Computed values

beryllium selenide in F4̄3m, in tension along [110], other stresses relaxed
functional: DFT-r2SCAN
transverse strain (perpendicular to the load and to [001], at 15% tensile strain): -0.1 %
transverse strain (perpendicular to the load and to [001], at 17.5% tensile strain): -0.2 %
transverse strain (perpendicular to the load and to [001], at 20% tensile strain): -0.2 %
transverse strain (perpendicular to the load and to [001], at 22.5% tensile strain): -0.2 %
transverse strain (perpendicular to the load and to [001], at 25% tensile strain): -0.2 %
transverse strain (perpendicular to the load and to [001], at 27.5% tensile strain): -0.2 %

CdTe in F-43m, in compression along [110], other stresses relaxed
functional: DFT-r2SCAN
remark: past the first instability in r2SCAN
transverse strain (perpendicular to the load and to [001], at 12% compressive strain): 0.5 %
transverse strain (perpendicular to the load and to [001], at 14% compressive strain): 0.6 %
transverse strain (perpendicular to the load and to [001], at 16% compressive strain): 0.8 %
transverse strain (perpendicular to the load and to [001], at 18% compressive strain): 1.0 %
transverse strain (perpendicular to the load and to [001], at 20% compressive strain): 1.4 %
transverse strain (perpendicular to the load and to [001], at 22% compressive strain): 2.0 %

niobium trialuminide in I4/mmm, D022 structure, in compression along [100], other stresses relaxed
functional: DFT-r2SCAN
transverse strain (perpendicular to the load and to [010], at 0.8% compressive strain): 0.1 %
transverse strain (perpendicular to the load and to [010], at 2% compressive strain): 0.3 %
transverse strain (perpendicular to the load and to [010], at 4% compressive strain): 0.6 %
transverse strain (perpendicular to the load and to [010], at 6% compressive strain): 0.9 %
transverse strain (perpendicular to the load and to [010], at 8% compressive strain): 1.4 %
transverse strain (perpendicular to the load and to [010], at 10% compressive strain): 2.0 %

trinickel aluminide in Pm3̄m, L12 structure, in tension along [111], other stresses relaxed
functional: DFT-PBEsol
remark: past the first instability in PBEsol
transverse strain (perpendicular to the load and to [1-10], at 27.5% tensile strain): -2.9 %
transverse strain (perpendicular to the load and to [1-10], at 30% tensile strain): -3.0 %